Computed values

Formula, Space group, Method, Mean electron effective mass [m_e]
MgZnY4O8, F-43m, optPBE-vdW, 0.42